r2SCAN-D4//ωB97X-D3(BJ) predicts that the gas-phase ion-pair formation e⁻ + Si(iBu)F2 → SiF2⁻ + iBu⁺ (rearranged) + e⁻ (remark: not checked against measurements) has a thermochemical threshold energy at 0 K of 7.76 eV.
PBE0-D3(BJ)//ωB97X-D3(BJ) predicts that the gas-phase dissociative electron attachment e⁻ + Ru(CO)2(PF3) → Ru(CO)2 + PF3⁻ (remark: not checked against measurements) has a thermochemical threshold energy at 0 K of 1.85 eV.
r2SCAN-D4//ωB97X-D3(BJ) gives the gas-phase ion-pair formation e⁻ + TaF5(SMe2) → TaF5⁻ + Me2S⁺ + e⁻ (remark: not checked against measurements) a thermochemical threshold energy at 0 K of 8.34 eV.
B2GP-PLYP-D3(BJ)//ωB97X-D3(BJ) predicts that the process e⁻ + FeBr(CO) → FeBr⁻ + CO (DEA, gas phase) (remark: not checked against measurements) has a thermochemical threshold energy at 0 K of 0.32 eV.
PBE0-D3(BJ)//ωB97X-D3(BJ) gives the gas-phase dissociative electron attachment e⁻ + GaMe(OMe)2 → Ga(OMe)2 + CH3⁻ (remark: not checked against measurements) a thermochemical threshold energy at 0 K of 3.20 eV.
CCSD(T)//ωB97X-D3(BJ) gives the gas-phase dissociative ionization e⁻ + AlMe2Ph → AlMe2 + Ph⁺ + 2 e⁻ (remark: not checked against measurements) a thermochemical threshold energy at 0 K of 12.32 eV.
ωB97M-V//ωB97X-D3(BJ) gives the gas-phase ion-pair formation e⁻ + 2-C4F6 → CF3CC⁻ + CF3⁺ + e⁻ (parent molecule: hexafluoro-2-butyne) (remark: not checked against measurements) a thermochemical threshold energy at 0 K of 10.23 eV.
r2SCAN-D4//ωB97X-D3(BJ) gives the gas-phase dissociative electron attachment e⁻ + BMe2(O2CH) → BMe(O2CH)⁻ + CH3 (remark: not checked against measurements) a thermochemical threshold energy at 0 K of 2.67 eV.
PBE0-D3(BJ)//ωB97X-D3(BJ) gives the gas-phase ion-pair formation e⁻ + GeHEt → GeH⁻ + C2H5⁺ + e⁻ (remark: not checked against measurements) a thermochemical threshold energy at 0 K of 9.41 eV.
ωB97M-V//ωB97X-D3(BJ) gives the gas-phase dissociative ionization e⁻ + S(OH)(OEt) → S(OH)⁺ + OEt + 2 e⁻ (remark: not checked against measurements; a structure keeps a stray imaginary mode) a thermochemical threshold energy at 0 K of 12.15 eV.
B2GP-PLYP-D3(BJ)//ωB97X-D3(BJ) predicts that the electron-induced heterolytic dissociation CoCl(CO)3 → CoCl(CO)2⁻ + CO⁺ in the gas phase (remark: not checked against measurements; a ground state's spin is unsure) has a thermochemical threshold energy at 0 K of 13.65 eV.
r2SCAN-D4//ωB97X-D3(BJ) predicts that the gas-phase dissociative ionization e⁻ + PhSH → C6H5S⁺ (SMILES [S]c1ccccc1) + H + 2 e⁻ (parent molecule: benzenethiol) (remark: not checked against measurements; a ground state's spin is unsure) has a thermochemical threshold energy at 0 K of 11.65 eV.
CCSD(T)//ωB97X-D3(BJ) gives the fragmentation of gaseous CF3CN into CF3 and CN⁻ upon electron capture (parent molecule: trifluoroacetonitrile) (remark: not checked against measurements) a thermochemical threshold energy at 0 K of 0.96 eV.
r2SCAN-D4//ωB97X-D3(BJ) gives the gas-phase dissociative ionization e⁻ + AlMe(NEt2) → AlMe⁺ + NEt2 + 2 e⁻ (remark: not checked against measurements) a thermochemical threshold energy at 0 K of 9.99 eV.
r2SCAN-D4//ωB97X-D3(BJ) predicts that the gas-phase ion-pair formation e⁻ + SnMeBr3 → SnBr3⁻ + CH3⁺ + e⁻ (remark: not checked against measurements) has a thermochemical threshold energy at 0 K of 8.72 eV.
CCSD(T)//ωB97X-D3(BJ) gives electron-impact ion-pair formation from gas-phase Mo(C2H4) giving C2H4⁺ + Mo⁻ (remark: not checked against measurements) a thermochemical threshold energy at 0 K of 10.49 eV.
PBE0-D3(BJ)//ωB97X-D3(BJ) predicts that the gas-phase ion-pair formation e⁻ + GeHMe3 → GeMe3⁺ + H⁻ + e⁻ (remark: not checked against measurements) has a thermochemical threshold energy at 0 K of 9.17 eV.
B2GP-PLYP-D3(BJ)//ωB97X-D3(BJ) gives the loss of H⁻ from ZnH(NiPr2) on gas-phase electron attachment to leave neutral Zn(NiPr2) (remark: not checked against measurements) a thermochemical threshold energy at 0 K of 2.91 eV.
r2SCAN-D4//ωB97X-D3(BJ) predicts that the gas-phase dissociative ionization e⁻ + WCl5(OEt) → WCl5 + OEt⁺ (rearranged) + 2 e⁻ (remark: not checked against measurements) has a thermochemical threshold energy at 0 K of 9.39 eV.
B2GP-PLYP-D3(BJ)//ωB97X-D3(BJ) predicts that the electron-impact fragmentation of VOCl3 gas into the cation VOCl2⁺ and the atomic anion Cl⁻ (remark: not checked against measurements) has a thermochemical threshold energy at 0 K of 9.53 eV.
PBE0-D3(BJ)//ωB97X-D3(BJ) predicts that the gas-phase dissociative electron attachment e⁻ + Co(allyl)(CO)3 → Co(CO)3⁻ + allyl (remark: not checked against measurements; the double hybrid and the other functionals disagree) has a thermochemical threshold energy at 0 K of 0.53 eV.
ωB97M-V//ωB97X-D3(BJ) gives the OH⁺ + Te(OH) + 2e⁻ fragmentation channel of gas-phase Te(OH)2 under electron impact (remark: not checked against measurements) a thermochemical threshold energy at 0 K of 15.79 eV.
B2GP-PLYP-D3(BJ)//ωB97X-D3(BJ) predicts that the gas-phase dissociative electron attachment e⁻ + MoOCl(NEtMe) → MoCl(NEtMe) + O⁻ (remark: not checked against measurements; a ground state's spin is unsure) has a thermochemical threshold energy at 0 K of 5.39 eV.
ωB97M-V//ωB97X-D3(BJ) predicts that the process e⁻ + Co(CO)(NO)(PF3) → Co(CO)(PF3)⁻ + NO (DEA, gas phase) (remark: not checked against measurements; spin-contaminated; a ground state's spin is unsure) has a thermochemical threshold energy at 0 K of 0.81 eV.
r2SCAN-D4//ωB97X-D3(BJ) predicts that the gas-phase ion-pair formation e⁻ + ReO2(NMe2) → ReO(NMe2)⁺ + O⁻ + e⁻ (remark: not checked against measurements) has a thermochemical threshold energy at 0 K of 13.16 eV.
ωB97M-V//ωB97X-D3(BJ) predicts that dissociative ionization of gas-phase RuF2Cl by electron impact to give RuFCl⁺ + F + 2e⁻ (remark: not checked against measurements) has a thermochemical threshold energy at 0 K of 13.46 eV.
B2GP-PLYP-D3(BJ)//ωB97X-D3(BJ) predicts that the gas-phase ion-pair formation e⁻ + AsHPh → AsPh⁺ + H⁻ + e⁻ (remark: not checked against measurements) has a thermochemical threshold energy at 0 K of 9.92 eV.
PBE0-D3(BJ)//ωB97X-D3(BJ) gives the gas-phase dissociative electron attachment e⁻ + tBuCHO → CH3C(CH2)(CH3)CHO⁻ (rearranged) + H (parent molecule: 2,2-dimethylpropanal) (remark: not checked against measurements) a thermochemical threshold energy at 0 K of 3.06 eV.
CCSD(T)//ωB97X-D3(BJ) predicts that dissociative ionization of gaseous MoH(CO) to MoH⁺ + CO + 2e⁻ by electron impact (remark: not checked against measurements) has a thermochemical threshold energy at 0 K of 8.49 eV.
ωB97M-V//ωB97X-D3(BJ) gives dissociative attachment (e + SeO → Se⁻ + O, gas phase) (remark: not checked against measurements) a thermochemical threshold energy at 0 K of 2.29 eV.
ωB97M-V//ωB97X-D3(BJ) gives dissociative attachment (e + SF → S + F⁻, gas phase) (remark: not checked against measurements) a thermochemical threshold energy at 0 K of 0.41 eV.
CCSD(T)//ωB97X-D3(BJ) gives the electron-impact fragmentation of FeF(CO)2 gas into the cation Fe(CO)2⁺ and the atomic anion F⁻ (remark: not checked against measurements; a ground state's spin is unsure; spin-contaminated) a thermochemical threshold energy at 0 K of 8.20 eV.